DFT results

Crystal  Space group  System  Theory  Softest optical mode frequency at q = 0 (negative if unstable) [cm⁻¹]
LaCoSi  I4₁md, no. 109  cell parameters taken from LaPdSi  r2SCAN  47.28
WGe  P4/nmm, no. 129  -  PET-MAD-S 1.6 (machine-learned potential)  128.5